Task: estimate the GGA-PBEsol result for WC-type tantalum carbide(11-20) (slab thickness = 6.0 Å).
Answer: E_vac − EF 4.01 eV
Experiment gives TaC (Fm-3m) a work function of 3.7 eV (vacuum work function).

Task: estimate the GGA-PBEsol result for the (11-20) surface of Bh CoPt in P-6m2 (6.7 Å film).
Answer: E_vac − EF 5.00 eV

Task: estimate the GGA-PBEsol result for TiTaGeSi₃(1 0 0) in No. 5 (slab thickness = 6.3 Å).
Answer: E_vac − EF 4.38 eV

Task: estimate the GGA-PBEsol result for corundum-type titanium(III) oxide(0001) (slab thickness = 9.3 Å).
Answer: E_vac − EF 3.17 eV
Experiment gives Ti2O3 (R-3c) a work function of 3.9 eV (single crystal, (10-12) face, UHV cleaved).

Task: estimate the DFT-LDA result for a (0 1 0)-oriented surface of Hf₃ZrN₄ (hafnium zirconium nitride) in No. 12 (slab thickness = 4.8 Å).
Answer: E_vac − EF 3.41 eV

Q: What does vdW-DF-cx give for a (0 0 1)-oriented surface of HfVO₄ (hafnium vanadium oxide) in No. 4 (slab thickness = 14.9 Å)?
A: The E_vac − EF is 2.62 eV.

Task: estimate the GGA-PBE result for a (0001)-oriented film of intermetallic W₂Mo₅ (roughly 13 Å in thickness, a {111} face of the cubic parent, outermost molybdenum substituted with niobium).
Answer: E_vac − EF 3.48 eV

Q: What does GGA-PBEsol give for the (10-10) surface of HfTaC2 in R-3m (4.6 Å film)?
A: The E_vac − EF is 4.35 eV.

Q: What does GGA-PBE give for Nb₆AsP₅(0 1 0) in No. 44 (slab thickness = 15.1 Å)?
A: The E_vac − EF is 4.65 eV.

Q: What does DFT-LDA give for NiAs-type chromium monotelluride(10-10) in No. 194 (slab thickness = 14.0 Å)?
A: The E_vac − EF is 4.68 eV.

Task: estimate the r²SCAN result for rutile molybdenum dioxide(0 0 1) in No. 136 (slab thickness = 6.7 Å).
Answer: E_vac − EF 3.84 eV
As measured, MoO2 (P21/c) has a work function of 5.9 eV (photoemission spectroscopy).

Task: estimate the GGA-PBEsol result for Ta₂CS(11-20) in No. 166 (slab thickness = 11.3 Å).
Answer: E_vac − EF 4.03 eV